DFT results

crystal, symmetry, system, theory, remark, energy of substitution [eV]
NbW2S6, -, "point defect Bi_S (next to 1 Nb and 2 W) in a sheet, 1 in 30", PBEsol, -, 2.30
Sn2GeSeTe2, P3m1, "S substituting for Te (6-fold site), 1 in 8", LDA, -, -0.39
HfSnO4, Cmmm, "Y substituting for Hf, under -0.8% of biaxial strain in the (010) plane ({110} on the underlying tetragonal axes), 1 in 4", PBE, doubtful: it includes the strain energy of another functional's geometry, 2.84
MgScAlO4, "R3m, #160", "point defect Cd_Al, 1 in 4", r2SCAN, doubtful: it includes the strain energy of another functional's geometry, 7.32
WMoS4, P-6m2, "Sb substituting for W, 1 in 4", PBE, doubtful: it includes the strain energy of another functional's geometry, 5.85
TiSi3O8, "Immm, #71", "point defect P_O (site 2 of 3), 1 in 24", SevenNet-l3i5+D3(BJ) (machine-learned potential), -, 8.53
MnSe, C2/m, "Cl substituting for Se, under +2% of biaxial strain in the (11-20) plane, 1 in 18", BLYP, doubtful: it includes the strain energy of another functional's geometry, 0.33
Ta2NbC2Si, "I4mm, #107", "point defect Mo_Nb, 1 in 5", PET-MAD-S 1.6 (machine-learned potential), -, 0.95